α-cristobalite SiO2 (101) with silanol number αOH = 4.9 nm⁻² (single silanols), C atom (in C6H17HfN2Se; bonded to 2 H, N and C; one of 2 alike) of the adsorbed product of the step O-Hf(NEtMe)3* + H2Se → O-Hf(NEtMe)2(SeH)* + HNEtMe (earlier: Hf(NEtMe)4 binds at O-H and loses NEtMe as HNEtMe), adsorbate coverage of 0.61 per nm² by HSE06 ΔSCF on r2SCAN+rVV10 geometries (remark: not checked against measurements; the product may have lower forms) → shift in C 1s core binding energy relative to carbon attached to 2 H, N and another C in Hf(NMeEt)4 gas -0.28 eV